Ge atom dissolved interstitially in amorphous SiBCN with 8% H content, q = +4 e, Fermi level in mid-gap, arithmetic mean over the global-minimum sites of the cells | DD-PBE0 on r²SCAN geometries (remark: not checked against measurements; the glass is a bond-switching model; the guest binds to a flaw of the glass in some cells; charge or spin leaves the guest in some cells; the glass settled further in some cells; this method may prefer other sites) | solution energy with a gas-phase Ge atom as reference: 0.86 eV
TiSi2 (Cmcm), La on Ti's site | r2SCAN (remark: not checked against measurements) | dissolution energy of La with elemental bulk La and Ti as reference states: 3.50 eV
nickel interstitial in amorphous HfAl2O5, q = +3 e, Fermi level in mid-gap, arithmetic mean over the global-minimum sites of the cells | DD-PBE0 on r²SCAN geometries (remark: not checked against measurements; a learned potential made the glass; the glass settled further in some cells) | solution energy with a gas-phase Ni atom as reference: -1.41 eV
AlTa2C (P6_3/mmc), nitrogen trapped by the carbon vacancy, nitrogen absorbed from gaseous N2 at a site bordered by 6 Ta, counting the cost of creating the vacancy by moving one C to its elemental phase | r²SCAN+rVV10 on rescaled r²SCAN geometries (remark: not checked against measurements) | solution energy without ZPE correction: -0.54 eV | impurity solution energy after r2SCAN zero-point correction: -0.51 eV
dinickel silicide (Pnma), Be_{Si} defect | r2SCAN (remark: not checked against measurements) | dissolution energy of Be with elemental bulk Be and Si as reference states: 0.40 eV
gallium interstitial in amorphous La2Si2O7, q = +1 e, Fermi level in mid-gap, arithmetic mean over the global-minimum sites of the cells | r²SCAN+rVV10 on r²SCAN geometries (remark: not checked against measurements; a learned potential made the glass) | incorporation energy with respect to bulk Ga: 0.17 eV | solution energy with a gas-phase Ga atom as reference: -2.86 eV
titanium(IV) carbide (Fm-3m), chlorine trapped by the titanium vacancy, Cl at Ti vacancy, 5 Ti and 6 C neighbours, host C displaced off lattice sites, vacancy formation included, Cl from HCl releasing H2, elemental Ti reference | RPBE on rescaled r²SCAN geometries (remark: not checked against measurements) | solution energy without ZPE correction: 6.49 eV | impurity solution energy after r2SCAN zero-point correction: 6.51 eV
titanium diboride (P6/mmm), Ge_{i} defect | optB86b-vdW on r²SCAN geometries (remark: not checked against measurements; may not be converged with the cell's size; it pushes an atom of B off its site) | heat of solution of Ge from bulk germanium: 9.50 eV